Calculated properties

According to HSE06, PbLi$_{2}$K$_{3}$F$_{9}$ [P$\bar{3}$m1, No. 164] has a theoretical energy band gap of 3.89 eV.

At the HSE06 level, NbTaLi$_{2}$O$_{6}$ [P4mm, No. 99] shows a theoretical energy band gap of 3.56 eV.

At the r²SCAN level, GaNiIr$_{2}$ [Fm$\bar{3}$m, No. 225] shows a theoretical energy band gap of 0.00 eV.

According to r2SCAN+rVV10, C$_{10}$H$_{21}$NO$_{7}$ [P2$_{1}$, No. 4] has a theoretical energy band gap of 5.22 eV.

According to HSE06, Fe$_{8}$MnSc$_{3}$ [R3m, No. 160] has a theoretical energy band gap of 0.00 eV.

According to HSE06, perovskite CrSmO$_{3}$ (remark: 4f levels left out) has a theoretical energy band gap of 4.40 eV.

At the HSE06 level, AlIn$_{5}$Cl$_{8}$ [F$\bar{4}$3m, No. 216] shows a theoretical energy band gap of 3.82 eV.

At the r²SCAN level, KCuTeS3 [Cmcm] shows a theoretical energy band gap of 0.08 eV.

At the HSE06 level, AlGaHgTe$_{2}$Se$_{2}$ [C2, No. 5] shows a theoretical energy band gap of 1.52 eV.

According to HSE06, VCs$_{3}$O$_{3}$S [P2$_{1}$/m, No. 11] has a theoretical energy band gap of 4.34 eV.

At the HSE06 level, BaAsS$_{3}$ [P2$_{1}$/c, No. 14] shows a theoretical energy band gap of 3.26 eV.

At the r²SCAN level, BiSnIr [F$\bar{4}$3m, No. 216] shows a theoretical energy band gap of 0.00 eV.

According to HSE06, Fe$_{3}$Rb$_{5}$O$_{6}$ [I$\bar{4}$2d, No. 122] has a theoretical energy band gap of 2.88 eV.

According to HSE06, Eu7Cl2F12 [P-6] has a theoretical energy band gap of 2.99 eV.

According to HSE06, C$_{16}$H$_{12}$MnN$_{2}$O$_{4}$ [P$\bar{1}$, No. 2] has a theoretical energy band gap of 2.66 eV.

According to HSE06, InNiSr$_{3}$O$_{6}$ [P2$_{1}$/c, No. 14] has a theoretical energy band gap of 2.35 eV.